Calculated properties

Formula & Theory & Remark & log10 of the forward rate coefficient in s⁻¹ at 200 °C & log10 of the forward rate coefficient in s⁻¹ at 300 °C & log10 of the forward rate coefficient in s⁻¹ at 400 °C & Base-10 logarithm of the per-site reverse rate constant in s⁻¹ at 300 °C and unit coverages \\
\hline
the reaction Mo((CH3)3CNH2)(NH2)* → Mo(NH2)* + (CH3)3CNH2* on Mo/N-terminated β-Mo2N(001) & harmonic transition-state theory on optB88-vdW//rev-vdW-DF2 & the same calculation in rev-vdW-DF2 missed its lab check on barriers; an earlier saddle may be higher & 3.5 & 5.2 & 6.4 & 6.0 \\